PW91 predicts that GaB<sub>2</sub>As<sub>3</sub> (Imm2, #44) (remark: doubtful) has a CBM effective mass of 0.28 m0.

DFT-PBE predicts that ordered Ge<sub>1.5</sub>Si<sub>1.5</sub>N<sub>4</sub> (Pm, #6) has a CBM effective mass of 0.38 m0.

DFT-PBE gives Ba<sub>2</sub>TiSnO<sub>6</sub> (Pmm2, #25) (+0.8% axial strain in the [001] direction) a CBM effective mass of 0.36 m0.

DFT (r2SCAN) predicts that In<sub>7</sub>AlP<sub>7</sub>As (Pm, #6) (biaxially strained by +0.5% in the (001) plane) has a CBM effective mass of 0.08 m0.

DFT (LDA) gives LiAsO<sub>3</sub> (R-3c, #167) a CBM effective mass of 0.38 m0.

DFT-PBE predicts that PbHfO<sub>3</sub> (Pm-3m, #221) (with the lattice vectors of PbTiO<sub>3</sub>) has a CBM effective mass of 0.25 m0.

DFT-PBE gives GeZr2O6 (C222) a CBM effective mass of 0.70 m0.

DFT-PBE gives GaHfN2F (P-6m2) a CBM effective mass of 0.21 m0.

DFT-PBE predicts that YScGaN<sub>3</sub> (Pmmm, #47) has a CBM effective mass of 0.38 m0.

DFT-PBE predicts that ordered Ge<sub>0.1</sub>Si<sub>0.9</sub> (I-4m2, #119) (uniaxially strained by +1.6% along [100], zero transverse strain) has a CBM effective mass of 0.28 m0.

DFT-PBE gives CsSnClI<sub>2</sub> (Pmmm, #47) a CBM effective mass of 0.78 m0.

DFT-PBE predicts that WO3 (P1) (-2.25% biaxial strain in the (001) plane) (remark: doubtful) has a CBM effective mass of 2.23 m0. Experiment gives unstrained WO3 (P21/c) an electron mass of 0.9 m_e (298 K, approximate value).

r2SCAN+D3(BJ)-ATM predicts that tetragonal Cu<sub>2</sub>S (+1% axial strain in the [110] direction) has a CBM effective mass of 0.29 m0.

DFT-PBE predicts that Mg<sub>2</sub>GeSnN<sub>4</sub> (Pc, #7) (under biaxial strain of +2% in the (001) plane, other dimensions fixed) has a CBM effective mass of 0.18 m0.

DFT-PBE gives ordered SnS<sub>0.5</sub>Se<sub>1.5</sub> (C2, #5) (remark: doubtful: it relaxed to a cell whose proportions differ from the given one's by over 8%) a CBM effective mass of 0.30 m0.

DFT-PBEsol gives CsLiTaNbO<sub>6</sub> (R3m, #160) (remark: doubtful) a CBM effective mass of 1.18 m0.

DFT (LDA) gives Li4PCl (R-3m) (-1% biaxial strain in the (0001) plane) a CBM effective mass of 0.31 m0.

WC gives CsLiClBr (R3m, #160) a CBM effective mass of 0.40 m0.

DFT-PBEsol gives SnSi<sub>5</sub>Ge<sub>6</sub> (Cm, #8) (remark: doubtful: the gap is so narrow that the bands may be inverted) a CBM effective mass of 0.27 m0.

GFN1-xTB (tight binding) gives h-BN (P63/mmc) a CBM effective mass of 0.71 m0.

DFT (r2SCAN) gives defect chalcopyrite HgGa<sub>2</sub>Se<sub>4</sub> (biaxially strained by -1% in the (110) plane) a CBM effective mass of 0.14 m0.

DFT-PBE gives MgCu<sub>2</sub>TiO<sub>4</sub> (C2/m, #12) a CBM effective mass of 0.82 m0.

GFN1-xTB (tight binding) predicts that 24R-SiC (R3m, #160) (under biaxial strain of -1.5% in the (0001) plane, other dimensions fixed) has a CBM effective mass of 0.58 m0. In experiments on unstrained SiC (α, P63mc), the electron mass is 0.6 m_e (averaged effective mass).

WC gives Ba2SrTi3O9 (Pm) (+2.4% biaxial strain in the (001) plane, other dimensions held) a CBM effective mass of 0.77 m0.

DFT-PBE predicts that GaAlO<sub>3</sub> (Cm, #8) (+4.5% axial strain in the [100] direction) has a CBM effective mass of 0.30 m0.

DFT (r2SCAN) predicts that BaPbTi2O6 (Pmm2) (remark: doubtful) has a CBM effective mass of 0.73 m0.

DFT-PBE predicts that KAuZrS<sub>3</sub> (Cmcm, #63) (remark: doubtful) has a CBM effective mass of 0.75 m0.

DFT-PBE predicts that ZnSiN<sub>2</sub> (P2<sub>1</sub>/c, #14) has a CBM effective mass of 0.31 m0.

PW91 predicts that Cs<sub>2</sub>Sc<sub>2</sub>SO<sub>3</sub> (R-3m, #166) has a CBM effective mass of 0.41 m0.

DFT-PBEsol predicts that Sc<sub>5</sub>AlN<sub>6</sub> (P-6m2, #187) has a CBM effective mass of 0.42 m0.

DFT-PBE predicts that ScAl<sub>2</sub>BAs<sub>4</sub> (P3m1, #156) (remark: doubtful: the gap is so narrow that the bands may be inverted) has a CBM effective mass of 0.14 m0.

GLLB-SC gives SnPtS<sub>4</sub> (C2/m, #12) (biaxially strained by -1.5% in the (001) plane) a CBM effective mass of 0.40 m0.